- RuAl (space group Pm-3m), free-standing 1.9 nm thick (110) film, 9 atomic layers, with 7.9 H atoms/nm² adsorbed in an ordered layer on the top face, 300 K, current along [001]: r²SCAN (remark: not checked against measurements; a slightly lower magnetic state may exist) ballistic conductance per width (Fermi level shifted by -0.2 eV) 28.6 G₀/nm, ballistic conductance per width (Fermi level shifted by -0.1 eV) 28.7 G₀/nm, ballistic conductance per width (Fermi level shifted by +0.1 eV) 26.4 G₀/nm, ballistic conductance per width (Fermi level shifted by +0.2 eV) 23.8 G₀/nm
- Si(OH)3-NHBH2 cluster model of SiBN at the first transition state of silicon–nitrogen bond scission by HF2⁻ in water, 3 further explicit waters, etchant at 1 mol/L, associative path; at this point: Si-F forms: B3LYP-D4/C-PCM Si-N distance (bond to the leaving group) 1.743 Å, magnitude of the imaginary frequency 189 cm-1, Si-F distance (forming bond) 2.293 Å, angle between the forming bond and the bond to the leaving group 79 degrees
- aqueous reaction H2O2 + H15FOSi10 (SMILES O[Si]1(F)[SiH]2[SiH2][SiH]3[SiH2][SiH]([SiH2]2)[SiH2][SiH]1[SiH2]3) → H2O + H15FO2Si10 (SMILES O[Si]1(F)O[SiH]2[SiH2][SiH]3[SiH2][SiH]([SiH2]2)[SiH2][SiH]1[SiH2]3), un-ionized molecules at 1 M in pure water, without explicit solvation: r2SCAN-D4/SMD//B3LYP-D4 (remark: checked against only a few measurements) Gibbs energy of reaction at 25 °C -508.2 kJ/mol
- gaseous AlMe2Cl, name: chlorodimethylaluminium (DMAC): ωB97X-D3(BJ) Al-C distance (center to ligand) 1.941 Å, Al-Cl distance 2.112 Å, C-Al-C angle 127 degrees, C-Al-Cl angle 116 degrees
- gas-phase dissociative ionization e⁻ + SnMe(CF3) → Sn(CF3)⁺ + CH3 + 2 e⁻: B2GP-PLYP-D3(BJ)//ωB97X-D3(BJ) (remark: not checked against measurements) thermochemical threshold energy at 0 K 10.06 eV
- bare a-InGaZnO4, surface Zn atom (bonded to 4 O; 1.7 Å below the adsorbate-free surface's top heavy atom) beside intact adsorbed SiH3(NiPr2), surface coverage 0.86 nm⁻²: PBEsol ΔSCF on r2SCAN+rVV10 geometries (remark: its lab check passed, but had no case like this; one small patch, and a learned potential made the glass; partly dissociated, with a bond stretched by over 18%; at best metastable, as a reacted form is lower; a bond of the surface opens) core-level Zn 2p3/2 binding-energy shift (relative to the substrate's own line) 0.10 eV
- bare α-Al2O3(0001), Si atom (bonded to 2 H and 2 N, and to O of the surface) of intact adsorbed SiH2(NEt2)2, coverage 0.73 per nm²: r2SCAN+rVV10 (remark: partly dissociated, with a bond stretched by over 18%) bond length Si-H 1.48 Å, shortest bond length Si-N 2.02 Å, longest bond length Si-N 2.04 Å, bond length Si-O (to the surface) 1.74 Å, height above the adsorbate-free surface's top heavy atom 1.9 Å
- wurtzite AlN with 8.33% Sc on the cation sublattice, (0001) film, equibiaxial strain 0%, one SQS realization (Al44Sc4N48), single polarization domain: GGA-PBEsol (remark: not checked against measurements) elastic constant C11 352 GPa, elastic constant C12 140 GPa, elastic constant C13 117 GPa, elastic constant C33 303 GPa, elastic constant C44 106 GPa
- cubic zinc sulphide, vacancy-hydrogen pair (Vac_S–H_i), ground-state structure at each charge state q: HSE (remark: not checked against measurements) lowest principal value of the elastic dipole (positive if it expands the crystal) (charge +1, Fermi level at the valence band top) -2.8 eV, middle principal value of the elastic dipole (positive if it expands the crystal) (charge +1, Fermi level at the valence band top) 2.9 eV, highest principal value of the elastic dipole (positive if it expands the crystal) (charge +1, Fermi level at the valence band top) 3.8 eV
- an N dangling bond (backed by three Ga) near the interface of HfO2 on GaN(0001), 1.3 Å into the GaN from interface 2, the N face, (000-1), of GaN against HfO2: r²SCAN (remark: one site in one model; the defect moves or rebonds away from this site; the same calculation in HSE06 failed its lab check on Si and SiC) transition level above valence band of GaN (+1/-1) 0.87 eV
- triclinic molybdenum(VI) tetrachloride oxide (MoOCl4) (space group P-1, triclinic): optB88-vdW//rev-vdW-DF2 (remark: not checked against measurements; has imaginary modes) harmonic free energy of formation at 200 °C (from solid Mo and O2 gas at 1 bar and Cl2 gas at 1 bar) -0.988 eV/atom, harmonic free energy of formation at 300 °C (from solid Mo and O2 gas at 1 bar and Cl2 gas at 1 bar) -0.925 eV/atom, harmonic free energy of formation at 400 °C (from solid Mo and O2 gas at 1 bar and Cl2 gas at 1 bar) -0.863 eV/atom
- Ge(110) surface covered with adsorbed chlorine, reaction GeH4(g) + Cl* → H* + GeH3Cl(g) (exchange with a surface group; the two bonds swap partners) at a surface Ge atom, surface supercell of 1.36 nm²: ωB97M-V//r2SCAN+rVV10 (remark: not checked against measurements; includes a rearrangement after desorption; includes the strain of a crowded layer) desorption energy of the gaseous product -1.07 eV
- cubic carbon (C) (space group Fd-3m, cubic), interstitial fluorine (F_i), charge state +1: r²SCAN (remark: rough, as an atom is too loosely held to be harmonic) on-site force constant of F (softest direction) 5.2 eV/Å², on-site force constant of F (intermediate direction) 23.0 eV/Å², on-site force constant of F (stiffest direction) 96.1 eV/Å²
- Al adatom on Al-terminated L12 Al3Zr(110), bulk-terminated, minimum-surface-energy termination: RPBE (remark: the same calculation in r2SCAN missed its lab check on pure metals' adatoms) migration barrier (along [001]) 0.68 eV, activation energy of diffusion, formation plus migration (along [001], stoichiometric crystal at 300 °C) 1.10 eV, migration barrier counted from the lowest metastable state on its path (along [001]) 0.36 eV, migration barrier (across [001]) 0.34 eV, activation energy of diffusion, formation plus migration (across [001], stoichiometric crystal at 300 °C) 0.76 eV
- isolated slab with 6 metal-atom layers built from bulk ferroelectric Pca21 Hf0.5Zr0.5O2 in the (010) orientation, polar axis along c, alternating Hf and Zr planes, 2 HCl adsorbed per 27 Å² surface cell on each side: r2SCAN+rVV10 (remark: not checked against measurements; sensitive to the arrangement of H; the k-mesh can miss a band edge) electron affinity (from the bulk band edge, mean of both faces) 4.16 eV
- gaseous MgH(NEtMe), name: (ethylmethylamido)hydridomagnesium: r2SCAN-D4//ωB97X-D3(BJ) (remark: not checked against measurements) vertical ionization energy 7.26 eV, adiabatic ionization energy 7.00 eV, adiabatic electron affinity 0.35 eV, anion vertical detachment energy 1.00 eV
- bare Ru(0001) versus AlN(0001), with NH2 on three in four of the top Al atoms and NH3 on the rest, initial uptake of bis(ethylcyclopentadienyl)ruthenium after the inhibitor bis(dimethylamino)dimethylsilane (100 Pa; a full layer wherever it stays), precursor at 10 Pa: transition-state theory on r2SCAN+rVV10 (no better than guessing on published processes) (remark: this method missed its lab check on sticking probabilities; first steps on ideal surfaces, not a film's selectivity; this approach missed its lab check on selectivity; uptake on AlN may be too low; uptake on Ru(0001) is rough) log10 of the uptake rate on Ru(0001) over that on AlN (150 °C) 31.8, log10 of the uptake rate on Ru(0001) over that on AlN (250 °C) 25.5, log10 of the uptake rate on Ru(0001) over that on AlN (350 °C) 21.2
- thermally activated atomic layer deposition of TiSi2 on (111)-oriented, silicon-terminated C54-TiSi2 via consecutive Ti(C6H6)2, Si2Cl6 and H2 exposures, doses: 10 Pa for 2 s then 100 Pa for 10 s then 100 Pa for 10 s, with 5 s purges: a mean-field microkinetic model on optB88-vdW//rev-vdW-DF2 (worse than guessing on published processes) (remark: this model missed its lab check; the model has no sink for the precursor's carbon, so any that stays limits growth; saturation is unsure, as dense layers rebuild the surface; no growth of TiSi2, with solid TiC favoured; that may be false, as this functional puts deposition too far uphill; the lack of growth may be false, as a ligand can't leave in the model) net Si growth per cycle (100 °C) 0.00 atoms/nm², net Ti growth per cycle (100 °C) 0.00 atoms/nm²
- 4H-SiC (P63mc) with a substitutional Sb concentration of 1.0×10²¹/cm³ (2.08% of Si lattice sites), periodically repeated neutral dopants, h site coordinated by 4 C, r2SCAN lattice constants of the pristine host, site symmetry 3m, no SOC: HSE06 on r2SCAN geometries (remark: not checked against measurements; another form is close in energy, and other methods may prefer it) shift of the valence band edge on doping (aligned at the host's cores) -0.041 eV, spectral weight kept by the valence band edge 99 %, share of the valence band edge on Sb 0.8 %, shift of the conduction band edge on doping (aligned at the host's cores) -0.093 eV, spectral weight kept by the conduction band edge 99 %, share of the conduction band edge on Sb 7.2 %
- wurtzite gallium(III) nitride, aluminum-nitrogen pair (Al_Ga–N_i), charge 0, spin 1/2, about C1 symmetry, nucleus: Ga with 4 N at 1.91 to 1.95 Å, 2.49 Å from the atom with the most spin: DD-PBE0 on HSE06 geometries quadrupole coupling eQVzz/h of ⁶⁹Ga 31.1 MHz, net spin on the atom (in its Voronoi cell) 0.032 electrons
- A15 Mo3Al: RPBE//rev-vdW-DF2 formation energy -0.23 eV/atom
- Bi-doped tetragonal (P42/nmc) HfO2 with Bi on 12.5% of cation sites and compensating vacancies on 3.12% of O sites, stress-free, Hf28Bi4O62 SQS supercell, one configuration: GGA-PBEsol (remark: not checked against measurements; the tetragonal cell is distorted, and is tetragonal only on average) calculated band gap (counting any defect levels) 3.26 eV
- CHC(O)CC(C)O/Mo(321) adsorption system: rev-vdW-DF2 (remark: this method missed its lab check) formation energy (against CH4(g), H2O(g) and H2(g)) 3.51 eV
- gas-phase reaction AlEt2Cl + HF → AlEt2F + HCl: r2SCAN-D4//PBE0-D3(BJ) reaction enthalpy at 298 K -21.0 kJ/mol
- gaseous IrCl4: PBE0-D3(BJ) (remark: a ground state's spin is unsure) dipole moment 0.00 D, HOMO energy -8.72 eV, calculated HOMO-LUMO gap 2.99 eV, zero-point energy 13.2 kJ/mol, standard entropy at 298 K 379 J/(mol K), harmonic wavenumber of the strongest infrared band 400 cm-1
- 4H-silicon carbide (space group P6_3mc, hexagonal), copper on the carbon site (Cu_C), polytype 4H, site C(k), defect charge +3, Cu off-site after relaxation: r²SCAN distance from Cu to Si (the nearest Si among the neighbors of Cu and of its starting site) 2.30 Å, stretching force constant between Cu and Si (the nearest Si among the neighbors of Cu and of its starting site) 6.5 eV/Å², distance from Cu to Si (the 2nd to 4th nearest Si among the neighbors of Cu and of its starting site) 2.31 Å, stretching force constant between Cu and Si (the 2nd to 4th nearest Si among the neighbors of Cu and of its starting site) 5.6 eV/Å²
- the gas-phase reaction ScCl3 + H2O → ScCl2(OH) + HCl: ωB97M-V magnitude of the transition state's imaginary frequency 159 cm-1, O-H distance in the transition state (breaking bond) 1.672 Å, Sc-Cl distance in the transition state (breaking bond) 2.643 Å, Cl-H distance in the transition state (forming bond) 1.351 Å, Sc-O distance in the transition state (forming bond) 1.912 Å
- transformation of surface-bound MoO2(NH)Cl2 into surface-bound MoO2(HCl)NCl on the Mo/N-terminated (001) facet of β-phase Mo2N: harmonic transition-state theory on r2SCAN+rVV10//rev-vdW-DF2 (remark: the same calculation in rev-vdW-DF2 missed its lab check on barriers; no saddle was found on the path) log10 of the forward rate constant in s⁻¹ (200 °C) 0.5, log10 of the forward rate constant in s⁻¹ (300 °C) 2.8, log10 of the forward rate constant in s⁻¹ (400 °C) 4.5
- HfO2 (Pbcn, SG 60) with nickel at 3.12% of cation sites, charge neutrality being kept by oxygen vacancies at 1.56% of oxygen sites, stress-free, Hf31NiO63 SQS supercell, one configuration: r2SCAN+rVV10 (remark: not checked against measurements) energy relative to the polar Pca21 phase 75.9 meV per formula unit
- substitutional H on the S site in freestanding 2H-MoS2 monolayer: HSE (remark: such sites, shapes and spins missed their lab check) net spin moment (charge -1) 2 μB, distance from the H atom to its nearest neighbour, Mo (charge -1) 2.02 Å, Bader charge of the H atom (charge -1) -0.38 e
- cubic lead(II) telluride (PbTe) (space group Fm-3m, cubic), coherent (111) twin boundary with cations at the boundary plane, periodic images 30 Å apart: TASK on r2SCAN geometries (remark: not checked against measurements; a shift away from the gap comes only from the repetition) calculated band gap narrowing 0.063 eV, valence band edge relative to the perfect crystal's -0.033 eV, conduction band edge relative to the perfect crystal's -0.096 eV
- cubic copper (Cu) (space group Fm-3m, cubic), step running along the [011] direction on the (100) facet, no reconstruction, monolayer-high: r2SCAN+rVV10 on rescaled PBEsol geometries (remark: this method missed its lab check) step formation energy per length (extrapolated to an isolated step from terraces 3.8 to 13.9 Å wide) 69.1 meV/Å